Calculated properties

Task: estimate the PBEsol ΔSCF on r2SCAN+rVV10 geometries result for a C atom (in CH2Ga; bonded to 2 H and Ga, and to Ga of the surface) of the adsorbed product of the step O-GaMe2* → O-Ga(CH2)* + CH4 (earlier: GaMe3 binds at O-H and loses Me as CH4) on hydroxyl-covered β-Ga₂O₃(010) slab with 5.8 terminal and 5.8 bridging OH per nm² of surface (adsorbate coverage of 0.73 per nm²) (remark: not checked against measurements; the product may have lower forms).
Answer: shift in carbon 1s binding energy from that of carbon bonded to 3 H and Ga in trimethylgallium vapour -1.32 eV

Q: What does rev-vdW-DF2 give for the surface dissociation step C₂H₅* + * → CH₃CH* + H* on Al/Ru-terminated RuAl(110) (remark: this method missed its lab check)?
A: The forward barrier Ea,fwd, referenced to the adsorbed reactant is 0.21 eV.

Q: What does PBEsol on r2SCAN geometries give for a Beᵢ center in RhSi (Pnma) (remark: not checked against measurements)?
A: The heat of solution of Be from bulk beryllium is 0.38 eV.

Q: What does r2SCAN+rVV10 give for the reaction B-O + HBr → B-Br + H-O of one molecule with one B-O bond in B- and P-doped silica glass with B:P:Si = 3:2:14 (simulated as Si₂₈B₆P₄O₇₅) (single typical bond, r = 1.35 Å, nearest neighbors 3 O for the attacked B and 1 B + 1 Si for the leaving O, θ = 142° at that O, molecule alongside but not yet reacted) (remark: the glass is a bond-switching model)?
A: The distance between the attacked B and the leaving O is 1.35 angstrom, the d(B–Br) between the attacked atom and the Br from the molecule is 4.28 angstrom, the Br–H distance (Br from the molecule, H the transferred atom) is 1.44 angstrom and the distance d(O–H) between the leaving and transferred atoms is 4.18 angstrom.